Task: estimate the r2SCAN result for an additional O atom in a-Ni60Nb40 (in one cell, at the highest saddle of the easiest endless path, with nearby atoms Ni 1.89, Nb 2.02, Nb 2.03, Ni 2.17, Nb 2.29, Nb 2.57 Å away, without zero-point energy) (remark: not checked against measurements; an unconverged hop may be higher; for H in metallic glasses such barriers are mostly above the measured ones; a learned potential made the glass).
Answer: Ea,perm (per atom, vs. triplet O2 gas) -2.13 eV

Task: estimate the ωB97M-V//ωB97X-D3(BJ) result for the gas-phase ligand exchange WH2Cp2 + Al(C2H5)3 → WH(C2H5)Cp2 + AlH(C2H5)2.
Answer: κ_Eck at 100 °C for the highest-lying TS 1.2, κ_Eck at 200 °C for the highest-lying TS 1.1, κ_Eck at 300 °C for the highest-lying TS 1.1 and κ_Eck at 400 °C for the highest-lying TS 1.1